Calculated properties

Crystal & Symmetry & Functional & Bulk elastic modulus [GPa] \\
\hline
orthorhombic ordered In$_{0.5}$Al$_{0.5}$O & Pna2$_{1}$ & r2SCAN+rVV10 & 61 \\
rhombohedral PaCF & R$\bar{3}$m & r2SCAN & 158 \\
orthorhombic Ba$_{3}$MgTl & Cmcm & r2SCAN+rVV10 & 16 \\
monoclinic PbSc$_{2}$Te$_{4}$ & P2/m & r2SCAN & 39 \\
orthorhombic RuSb & Pnma & r2SCAN & 158 \\
Sc2ZrOs2Cd & P4/mmm & r2SCAN & 121 \\
rhombohedral La$_{2}$ON & R$\bar{3}$m & PBEsol & 137 \\
rhombohedral Bi$_{2}$Sb$_{2}$Se$_{3}$ & R$\bar{3}$m & r2SCAN+D4 & 36 \\
monoclinic Ni$_{3}$Ge$_{4}$ & C2/m & r2SCAN & 140 \\
cubic Ba$_{6}$ThO$_{8}$ & Fm$\bar{3}$m & r2SCAN & 72 \\
tetragonal RbSrNb$_{2}$O$_{6}$ & P4/mmm & r2SCAN & 192 \\
orthorhombic ScCrC$_{2}$ & Pmmn & r2SCAN & 201 \\